crystal  space group  functional  formation energy per atom [eV per atom]
LiLa2US6  P21/c, monoclinic  r2SCAN meta-GGA  -2.08
TaNi4Al3  R-3m, rhombohedral  r2SCAN meta-GGA  -0.54
MgPd7Sb2  I4/mmm, tetragonal  r2SCAN meta-GGA  -0.46
Rh2FeGe  I4/mmm, tetragonal  r2SCAN meta-GGA  -0.40
BaZrGe2O7  C2, monoclinic  r2SCAN meta-GGA  -2.62
LiZn2ReN4  Pmn21  r2SCAN meta-GGA  -0.39
PdGeIrO6  P-31c  r2SCAN meta-GGA  -0.97
Ba2CaPtO6  Fm-3m, cubic  r2SCAN meta-GGA  -2.18
PaPu4S5  P-1, triclinic  r2SCAN meta-GGA  -2.10
NbNiB  Cmcm, orthorhombic  r2SCAN meta-GGA  -0.59
CsMn2O4  Pmmn, orthorhombic  r²SCAN+U  -1.99
Rb2AgH3  Fmmm, orthorhombic  r²SCAN+rVV10  -0.13